Compound	Case	Functional	Remark	Cl 2p3/2 core-electron binding energy shift (ΔCEBE) relative to Cl bound to Zr in an isolated ZrCl4 molecule [eV]	ΔBE_initial(Cl 2p3/2) vs. Cl bonded to Zr in ZrCl4(g) [eV]	Final-state contribution to the Cl 2p3/2 core-level shift relative to Cl bonded to Zr in gas-phase ZrCl4 [eV]
clean amorphous InGaZnO4	Cl atom (bonded to Zr, and to Ga of the surface) of intact adsorbed ZrCl4, areal coverage of 0.86 per square nanometer	r2SCAN ΔSCF on r2SCAN+rVV10 geometries	not checked against measurements; one small patch, and a learned potential made the glass	-1.34	-0.12	-1.22